DFT results

Compound & System & Functional & Remark & ¹⁷O quadrupole coupling constant (C_Q) [MHz] \\
\hline
In-Ga-O in the amorphous phase (In:Ga at. ratio 2:1) & O atom (bonded to 2 In and 1 Ga; to 2 In and 2 Ga without the defect; 2.83 Å from the defect) at interstitial H (charge +1; as a hydroxyl; nearest metals In at 2.5 Å, In at 2.6 Å, In at 2.8 Å, Ga at 2.9 Å and In at 3.0 Å) & LAK on r²SCAN geometries & such values missed their lab check; a learned potential made the glass; includes a lasting rearrangement of the glass & 5.38 \\